Simulation summary

* YSb3S6 [P21/m]: r2SCAN+rVV10 formation energy -0.8 eV per atom
* AgCdInS3 [Cm], (112) surface: r2SCAN E_surf 0.5 J/m^2
* CaNbO3 [Pnma]: r2SCAN width of the transparency window above the lowest plasmon 2.73 eV, hyperbolic bandwidth 0.00 eV, CIELAB chroma 58, L* value 39, colour coordinate a* 53, CIELAB yellow-blue coordinate b* 22
* Sb3Te2 (01-12) [R-3m]: r2SCAN+rVV10 (remark: perhaps lowered by a distortion) E_surf 0.4 J/m^2
* beta-silicon nitride (11-20): r2SCAN+rVV10 E_vac − E_VBM 5.2 eV
* rutile palladium dioxide: r2SCAN (remark: the magnetic order is undecided) total magnetic moment per atom 0.0 μ_B/atom
* Mo3Al4Si2 (001) [C2]: r2SCAN E_surf 2.0 J/m^2
* FeIrO4 [P2/c], temperature: 300: r2SCAN+U four-phonon scattering fraction for heat-carrying modes at 300 K from the Boltzmann transport equation with r2SCAN+U 2.9 %, r2SCAN+U BTE phonon MFP at 50% thermal conductivity accumulation at 300 K 59.0 nm
* Ag3MgF6 [P21/c]: r2SCAN (remark: the magnetic order is undecided) total magnetic moment per atom 0.1 μ_B/atom
* Zr2Zn3Al [Pmm2]: r2SCAN formation energy -0.4 eV per atom
* LaGaTe2 [P21/m]: Boltzmann equation in r2SCAN+rVV10 off-diagonal share of the lattice thermal conductivity at 300 K from r2SCAN Boltzmann transport 15.95 %, κ_L,max/κ_L,min at 300 K (r2SCAN, BTE) 1.09, worst-direction phonon thermal conductivity k_ph at 300 K (Boltzmann transport, r2SCAN) 0.99 W/m-K, mean relative phonon linewidth at 300 K (BTE, r2SCAN) 7.93 %, average lattice thermal conductivity at 300 K (r2SCAN+rVV10) 1.04 W/m-K
* spinel mercury indium sulfide: Boltzmann equation in r2SCAN off-diagonal share of the lattice thermal conductivity at 300 K from r2SCAN Boltzmann transport 17.00 %, κ_L,max/κ_L,min at 300 K (r2SCAN, BTE) 1.00, worst-direction phonon thermal conductivity k_ph at 300 K (Boltzmann transport, r2SCAN) 1.63 W/m-K, mean relative phonon linewidth at 300 K (BTE, r2SCAN) 3.90 %, κ_l,avg (300 K, phonon BTE, r2SCAN) 1.63 W/m-K, isotropically averaged lattice contribution to the thermal conductivity for a crystallite size of 20 nm at 300 K (DFT, r2SCAN) 1.02 W/m-K
* AgSb3 [R-3m]: r2SCAN+rVV10 bulk modulus B 70 GPa
* Fe2P2O7 (ferrous pyrophosphate) [P-1]: r2SCAN+U, with HSE06's ε∞ low-frequency dielectric constant 10
* Mn3Co4Al [P4/mmm]: r2SCAN total magnetic moment per atom 1.5 μ_B/atom
* 4H-lead iodide [P63mc]: optB86b-vdW total magnetic moment per atom 0.0 μ_B/atom